DFT results

Calculations on In4AlPSb4 (R3m) with DFT (PBEsol) yield a volume of 31.6 Å³ per atom.